Calculated properties

SrAgSb (P6_3/mmc) by hybrid DFT (HSE06) → theoretical minimum direct band gap 0.96 eV
Rb2FeI3Br (P2_1) by r2SCAN+U → mean atomic volume 48.3 Å3/atom
K3Fe2Cl9 (C2) by r2SCAN+U+rVV10 → magnetization M 0.00 Bohr magnetons per atom
BeSiN2 (P-4m2) by hybrid DFT (HSE06) → theoretical minimum direct band gap 4.92 eV, theoretical density 3.29 g/cc; vs expt.: BeSiN2 (wurtzite, P63mc): density = 3.24 g/cm³ (X-ray density)
AlVO3 (R3c) by DFT (PBE) → mean atomic volume 9.5 Å3/atom
NaFe(TeO3)(OH)2 (Ima2) by r2SCAN+U → magnetization M 0.00 Bohr magnetons per atom
Mg(ClO4)2·4H2O (C2/m) by r2SCAN+rVV10 → magnetization M 0.00 Bohr magnetons per atom
Rb2MgBe2S4 (C222) by DFT (PBE) → mean atomic volume 22.9 Å3/atom